First-principles data

diamond cubic Si, S substitutional, charge +1, spin 1/2, about Td symmetry, nucleus: Si with 4 Si at 2.36 Å, 6.59 Å from the atom with the most spin, mean of 12 alike / HSE06 (remark: the isotropic part lacks core polarization) / A<sub>iso</sub>(²⁹Si) -3.12 MHz / ²⁹Si dipolar hyperfine coupling T (A∥ = a<sub>iso</sub> + 2T) 0.01 MHz
hafnon (HfSiO<sub>4</sub>), Si–vacancy complex (Si<sub>Hf</sub>–V<sub>O</sub>), charge +1, spin 1/2, about Cs symmetry, nucleus: Si with 5 O at 1.69 to 1.98 Å and 1 Si at 2.54 Å, part of the defect, 4.28 Å from the atom with the most spin / r2SCAN on HSE06 geometries (remark: this charge is never the stable one; the isotropic part lacks core polarization) / A<sub>iso</sub>(²⁹Si) -1.20 MHz / ²⁹Si dipolar hyperfine coupling T (A∥ = a<sub>iso</sub> + 2T) -0.42 MHz
4H-SiC, Ga–vacancy complex (Ga<sub>Si</sub>–V<sub>C</sub>), 4H polytype, charge 0, spin 1/2, on the hexagonal site of Si and the quasi-cubic site of C, about Cs symmetry, nucleus: Si with 4 C at 1.88 to 1.89 Å, 3.03 Å from the atom with the most spin, mean of 2 alike / DD-PBE0 on HSE06 geometries (remark: the isotropic part lacks core polarization) / A<sub>iso</sub>(²⁹Si) -23.2 MHz / ²⁹Si dipolar hyperfine coupling T (A∥ = a<sub>iso</sub> + 2T) -2.83 MHz
zinc-blende Si<sub>0.5</sub>Ge<sub>0.5</sub>, Sn–vacancy complex (Sn<sub>Ge</sub>–V<sub>Si</sub>), an ordered alloy, charge +1, spin 1/2, about Cs symmetry, nucleus: Si with 3 Ge at 2.39 to 2.44 Å and 1 Sn at 2.68 Å, 5.86 Å from the atom with the most spin / HSE06 (remark: sensitive to the k-mesh; the isotropic part lacks core polarization) / A<sub>iso</sub>(²⁹Si) -55.0 MHz / ²⁹Si dipolar hyperfine coupling T (A∥ = a<sub>iso</sub> + 2T) -9.07 MHz
β-Si<sub>3</sub>N<sub>4</sub>, Ir in an interstitial position, charge +1, spin 1, about S6 symmetry, nucleus: Si with 4 N at 1.72 to 1.76 Å, 3.47 Å from the atom with the most spin, mean of 6 alike / r2SCAN on HSE06 geometries (remark: the isotropic part lacks core polarization) / A<sub>iso</sub>(²⁹Si) 1.78 MHz / ²⁹Si dipolar hyperfine coupling T (A∥ = a<sub>iso</sub> + 2T) -0.30 MHz